Crystal  Symmetry  System  Functional  Remark  Surface energy [J m-2]
Sc3Ir5Si2  P4/mbm  (111) surface  r²SCAN+rVV10  -  2.44
Pt3Te2  R32  (11-23) surface  r2SCAN  -  0.71
Ca5Ga2As6  Pbam, orthorhombic  (120) surface  r2SCAN  perhaps lowered by a distortion  0.86
ErLu2Fe9  R-3m, rhombohedral  (02-21) surface  r2SCAN  -  1.88